DFT results

half-Heusler CuMgSb; r2SCAN; G 43.9 GPa; elastic modulus 110 GPa; ν 0.26; calculated density 5.88 g/cm³; B 75.4 GPa; universal anisotropic index 0.32
Sc2OsTl (P4/mmm); r2SCAN; V/N 20 Å^3/atom